DFT results

compound & case & method & result \\
\hline
cerium-doped tetragonal ZrO₂ (P42/nmc) at 6.25% cation substitution, dopants stacked in consecutive adjacent cation planes normal to the polar structure's b axis & stress-free, Zr30Ce2O64 cell & r2SCAN+rVV10 & mean Bader charge of Ce 2.42 e; mean Bader charge of Zr 2.70 e; mean Bader charge of O -1.34 e \\
polar orthorhombic HfO₂ with Ce substituting for 6.25% of the cations & (001) film at -1% biaxial strain, one quasi-random Hf30Ce2O64 cell & r2SCAN+rVV10 & mean Bader charge of Ce 2.41 e; mean Bader charge of Hf 2.73 e; mean Bader charge of O -1.35 e \\